Computed values

* ScPd5As (P4/mmm): GGA-PBEsol (remark: without LO-TO splitting) highest zone-center phonon frequency 250 cm⁻¹